First-principles data

Crystal	System	Functional	Remark	Reaction energy ΔE for V_O (charge 0) + ½Cl$_{2}$ → filled site (charge +1) with E$_{F}$ at the conduction band minimum (negative if favourable) [eV]
substitutional chlorine impurity (Cl_O) in amorphous Ga$_{2}$O$_{3}$	O site, originally CN = 3 with r(O–Ga) = 1.90, 1.90, 1.98 Å	HISS	a learned potential made the glass; not checked against measurements; one site in one model	-0.64